Within PBEsol, Ru2TeSe3 in P2_1, no. 4 is found to have an E_f of -0.4 eV/atom.
A sheet of Hf2TiSe3Te3 in Cm (1 layer) was studied in vdW-DF-C09, where its density of states N(E) averaged over approximately EF ± 0.2 eV equals 0.253 states/eV per atom.
Within r2SCAN, a neutral tin vacancy (9-fold site) in ferroelectric SnPS3 (40-atom host supercell, chemical potentials taken from the elemental phases) is found to have a ΔEf of 2.4 eV.
The (11-20) surface of In2GaAlN4 in P3m1 (5.1 Å film) was studied in HSE06@PBE, where its ionization potential (IP) equals 6.0 eV.
Within vdW-DF-cx, the (100) Mg2Cu2SnSb surface in Pmn2_1, no. 31 (film 6.5 angstroms in thickness) is found to have a work function Φ of 3.9 eV.
Within PBEsol, a (110)-oriented slab of LaAu2 (thickness ≈ 8 Å, Pd substituted for the outermost Au) is found to have a work function Φ of 3.5 eV.
Within HSE06@PBE, the (001) facet of clausthalite (PbSe) (film 6.1 angstroms in thickness) is found to have an ionization potential (IP) of 4.6 eV.
Within PBEsol, the (010) ScAlN2 surface in Cm, no. 8 (film 10.1 angstroms in thickness) is found to have an electron affinity (EA) of 1.6 eV.
Within PBEsol, ScIn2AlO6 in R3 is found to have an average volume per atom of 11 A^3/atom.
CdHgSSe in R3m, no. 160 was studied in Stillinger-Weber (force field), where its average volume per atom equals 26 A^3/atom.
Within PBE+D3, a neutral silicon vacancy (site 5 of 5) in SnSi5C6 in P3m1, no. 156 (supercell size: 36 atoms) (remark: doubtful: the moment doesn't fit the electron count, so bands are partly filled on this k-mesh) is found to have a net spin magnetization integrated over the cell of 1.125 Bohr magnetons and a largest atomic spin magnetic moment of 0.602 Bohr magnetons.
SiO2 in P1 was studied in PBE, where its lattice constant a equals 4.963 Å, its b lattice parameter equals 7.145 Å and its cell parameter along the c axis equals 7.148 Å.